Calculated properties

Formula & System & Theory & Remark & Result \\
\hline
H3O⁺-assisted cleavage of the Si–N bond of Si(NH2)2F-NH2 (a Si3N4 model cluster) by HF in water & 3 more waters included explicitly, 1 mol dm⁻³ etchant with its components already associated, proceeds associatively & ωB97M-V/SMD//B3LYP-D4 & this method missed its lab check & ΔEel for separated reactants → Int4 (adduct) -203.5 kJ mol⁻¹; ΔEel for separated reactants → TS3 (3 H transferred) -178.9 kJ mol⁻¹; fifth-intermediate (adduct) electronic energy referenced to the reactants at infinite separation -275.0 kJ mol⁻¹; electronic energy of the fourth saddle point (Si–N dissociation step) relative to the separated-reactant asymptote -210.7 kJ mol⁻¹; ΔEel(separated reactants → product complex) -289.4 kJ mol⁻¹ \\
hydrolytic Si–N scission mediated by aqueous HF in a Si(NH2)3-NH2 cluster representing silicon nitride & 3 added explicit waters, c(etchant) = 1 mol/L, along the associative path & ωB97M-V/SMD//B3LYP-D4 & this method missed its lab check & ΔEel for separated reactants → Int4 (adduct) -78.4 kJ mol⁻¹; ΔEel for separated reactants → TS3 (2 H transferred) -71.0 kJ mol⁻¹; fifth-intermediate (adduct) electronic energy referenced to the reactants at infinite separation -146.3 kJ mol⁻¹; electronic energy of the fourth saddle point (Si–N dissociation step) relative to the separated-reactant asymptote -103.7 kJ mol⁻¹; ΔEel(separated reactants → product complex) -185.3 kJ mol⁻¹ \\
breaking of the Si-Ge bond in a cluster model of SiGe, SiF3-GeH3, on reaction with OH⁻ in the aqueous phase & 3 added explicit waters, c(etchant) = 1 mol/L, along the associative path & ωB97M-V/SMD//B3LYP-D4 & this method missed its lab check & electronic energy of the fourth intermediate relative to the separated reactants (with the bond broken and a new group on the center) -116.2 kJ/mol; electronic energy of the fifth transition state relative to the separated reactants (H transfer) -108.9 kJ/mol; ΔEel(separated reactants → product complex) -236.5 kJ mol⁻¹ \\